Simulation summary

Calculations on Al2 As2 In1 P1 (I-4m2) (-1% uniaxial strain along [110]) with r²SCAN yield a mean transverse normal strain of 0.340 %. With r²SCAN, we obtain for Hf1 Ir2 Sc2 (P-3m1) (+1.5% uniaxial strain along [11-20]) a mean transverse normal strain of -0.531 %. Calculations on Au4Si (I-42m) (-4.5% uniaxial strain along [110]) with r²SCAN yield a mean transverse normal strain of 1.869 %. With r²SCAN, we obtain for As3 Ga2 In4 Sb3 (P3m1) (-1% uniaxial strain along [1-100]) a mean transverse normal strain of 0.258 %. Calculations on MgMoN2 (P63/mmc) (-2% uniaxial strain along [0001]) with r²SCAN yield a mean transverse normal strain of 0.261 %. Calculations on Ag2 Al4 Cu1 Ir1 (P3m1) (+1.6% uniaxial strain along [11-20]) with r²SCAN yield a mean transverse normal strain of -0.514 %. Calculations on As3 I4 P1 Te4 (P3m1) (+2.4% uniaxial strain along [1-100]) with r²SCAN+D3(BJ) yield a mean transverse normal strain of -0.636 %. With r²SCAN, we obtain for Al3 Fe4 (I4/mmm) (+1.5% uniaxial strain along [001]) a mean transverse normal strain of -0.509 %. Calculations on Hf1 S8 Ti2 Zr1 (P3m1) (-1% uniaxial strain along [11-20]) with r²SCAN+D3(BJ) yield a mean transverse normal strain of 0.181 %. Calculations on B2 Ba1 Ge1 O6 (R-3) (-1.5% uniaxial strain along [0001]) with r²SCAN yield a mean transverse normal strain of 0.356 %. Calculations on Al1 B2 N2 P1 (I-4m2) (-1.5% uniaxial strain along [001]) with r²SCAN yield a mean transverse normal strain of 0.401 %. Calculations on Ba4 Se3 Te1 (I4/mmm) (+1% uniaxial strain along [110]) with r²SCAN yield a mean transverse normal strain of -0.289 %. Calculations on Al1 B2 (P6/mmm) (+0.5% uniaxial strain along [0001]) with r²SCAN yield a mean transverse normal strain of 0.006 %. Calculations on NiO (R-3m) (-1% uniaxial strain along [1-100]) with GGA-PBEsol yield a mean transverse normal strain of 0.380 %. With r²SCAN, we obtain for Fe1 Ge1 K2 Te4 (I-42m) (+0.5% uniaxial strain along [001]) a mean transverse normal strain of -0.096 %. Calculations on Cd2SeTe (R3m) (-2% uniaxial strain along [0001]) with r²SCAN yield a mean transverse normal strain of 0.614 %. Calculations on tetragonal MoGe2 (+0.8% uniaxial strain along [001]) with r²SCAN yield a mean transverse normal strain of -0.152 %. Calculations on Ag1 Sc1 Se2 (R3m) (+3% uniaxial strain along [0001]) with r²SCAN yield a mean transverse normal strain of -1.006 %. With r²SCAN+D3(BJ), we obtain for 2H-WS2 (P63/mmc) (+3% uniaxial strain along [11-20]) a mean transverse normal strain of -0.560 %. Calculations on NaLi2MoF6 (R-3) (-3% uniaxial strain along [0001]) with HSE yield a mean transverse normal strain of 1.039 %. Calculations on Au2 Br1 I1 (P-42_1m) (+0.5% uniaxial strain along [110]) with r²SCAN+D3(BJ) yield a mean transverse normal strain of -0.173 %. Calculations on Cl4 Cs1 Ge1 Rb1 (I4mm) (+1% uniaxial strain along [110]) with HSE yield a mean transverse normal strain of -0.320 %. Calculations on Mg2 O3 Zn1 (I4/mmm) (-0.8% uniaxial strain along [001]) with r²SCAN yield a mean transverse normal strain of 0.235 %. Calculations on Ti (P6/mmm) (-2.4% uniaxial strain along [1-100]) with r²SCAN yield a mean transverse normal strain of 0.598 %.